hydroxylated anatase TiO$_{2}$(001) surface (4.7 terminal OH/nm²), Ti atom (in C3H9O3Ti; bonded to 3 O, and to 2 O of the surface) of the adsorbed product of the step O-H* + Ti(OMe)4 → O-Ti(OMe)3* + MeOH, coverage 0.78 per nm² | PBEsol ΔSCF on r2SCAN+rVV10 geometries (remark: its lab check passed, but had no case like this; the real surface's full reconstruction is left out; the product may have lower forms; less sure for a transition metal in a compound) | Ti 2p3/2 relative binding energy (substrate line set to zero): -0.37 eV